Within PBE0-D3(BJ)/SMD//B3LYP-D4 with no outer waters, the aqueous conversion of [Co(C3H2O4)2(H2O)2]²⁻ (octahedral, quartet, ligand bound by 4 carboxyl O) to [Co(C3H2O4)2]²⁻ (tetrahedral, quartet, ligand bound by 4 carboxyl O) (balanced by liquid water; ligand, in any protonation state: malonate) (remark: not checked against measurements) is found to have a standard Gibbs energy change at 25 °C of -3.5 kJ/mol.